DFT results

Hf2ReS3Se3 (Cm), +0.5% (001) biaxial strain | r2SCAN+D3(BJ) | cell length a 12.93 angstrom | cell length b 3.440 angstrom | c-axis lattice parameter 10.23 angstrom | D$_{calc}$ 7.375 g/cc | average nearest-neighbor distance 2.515 angstrom | shortest S–neighbor distance in the first coordination shell 2.426 angstrom
Ag2SnCl6 (R-3) | r2SCAN+D3(BJ) | cell length a 6.645 angstrom | c-axis lattice parameter 16.95 angstrom | D$_{calc}$ 4.206 g/cc | average nearest-neighbor distance 2.498 angstrom | shortest Cl–neighbor distance in the first coordination shell 2.456 angstrom | d$_{max}$ from Cl to its first coordination shell 2.906 angstrom
Ga$_3$In$_4$As$_4$Sb$_3$ (R3m), at 4 GPa | DFT-r2SCAN | cell length a 4.240 angstrom | c-axis lattice parameter 72.66 angstrom | D$_{calc}$ 5.872 g/cc | average nearest-neighbor distance 2.517 angstrom | shortest Sb–neighbor distance in the first coordination shell 2.597 angstrom | d$_{max}$ from Sb to its first coordination shell 2.773 angstrom
MgO (Pm-3m), at 8 GPa | DFT-HSE06 | cell length a 2.580 angstrom | D$_{calc}$ 3.899 g/cc | average nearest-neighbor distance 2.234 angstrom | shortest Mg–neighbor distance in the first coordination shell 2.234 angstrom | d$_{max}$ from Mg to its first coordination shell 2.234 angstrom | volumetric change -4.473 % [expt.: MgO (periclase, Fm-3m) at ambient pressure: density 3.56 g/cm³ (listed as specific gravity)]
PtAu$_5$ (P$\bar{6}$2m), -2% uniaxial strain along [1-100] | DFT-r2SCAN | cell length a 4.902 angstrom | c-axis lattice parameter 4.859 angstrom | D$_{calc}$ 19.10 g/cc | average nearest-neighbor distance 2.799 angstrom | shortest Au–neighbor distance in the first coordination shell 2.771 angstrom | d$_{max}$ from Au to its first coordination shell 2.946 angstrom
Ba$_2$CuO$_3$ (Immm), -2.4% biaxial strain in the (001) plane | DFT-r2SCAN | cell length a 3.706 angstrom | cell length b 4.018 angstrom | c-axis lattice parameter 13.33 angstrom | D$_{calc}$ 6.464 g/cc | average nearest-neighbor distance 2.201 angstrom | shortest Cu–neighbor distance in the first coordination shell 1.944 angstrom
C$_2$F$_4$ (P2$_1$/c), at 2 GPa | HSE06+D3 | cell length a 4.332 angstrom | cell length b 5.875 angstrom | c-axis lattice parameter 6.094 angstrom | D$_{calc}$ 2.436 g/cc | average nearest-neighbor distance 1.315 angstrom
Au5Cu3 (I4mm), at 8 GPa | DFT-r2SCAN | cell length a 3.959 angstrom | c-axis lattice parameter 14.98 angstrom | D$_{calc}$ 16.62 g/cc | average nearest-neighbor distance 2.634 angstrom | shortest Cu–neighbor distance in the first coordination shell 2.554 angstrom | d$_{max}$ from Cu to its first coordination shell 2.800 angstrom
XeF2 (I4/mmm), +0.75% uniaxial strain along [001] | HSE06+D3 | cell length a 4.388 angstrom | c-axis lattice parameter 7.204 angstrom | D$_{calc}$ 4.053 g/cc | average nearest-neighbor distance 1.995 angstrom | shortest F–neighbor distance in the first coordination shell 1.995 angstrom | d$_{max}$ from F to its first coordination shell 1.995 angstrom [expt.: unstrained XeF2 (tetragonal, I4/mmm): a = 4.315, c = 6.99 Å (single crystal, X-ray and neutron diffraction), density 4.32 g/cm³ (single crystal, from unit cell, X-ray and neutron diffraction)]
YNi$_2$B$_2$C (I4/mmm) | DFT-r2SCAN | cell length a 3.523 angstrom | c-axis lattice parameter 10.38 angstrom | D$_{calc}$ 6.181 g/cc | average nearest-neighbor distance 1.855 angstrom | shortest Ni–neighbor distance in the first coordination shell 2.078 angstrom | d$_{max}$ from Ni to its first coordination shell 2.078 angstrom [expt.: a = 3.53, c = 10.57 Å (body-centered tetragonal, single crystal, x-ray diffraction)]
AcInOS$_2$ (P4/nmm) | DFT-HSE06 | cell length a 4.133 angstrom | c-axis lattice parameter 13.04 angstrom | D$_{calc}$ 6.293 g/cc | average nearest-neighbor distance 2.411 angstrom
NpNi2 (R-3m), +1% uniaxial strain along [0001] | DFT-PBEsol | cell length a 4.853 angstrom | c-axis lattice parameter 12.25 angstrom | D$_{calc}$ 14.14 g/cc | average nearest-neighbor distance 2.571 angstrom | shortest Ni–neighbor distance in the first coordination shell 2.427 angstrom | d$_{max}$ from Ni to its first coordination shell 2.476 angstrom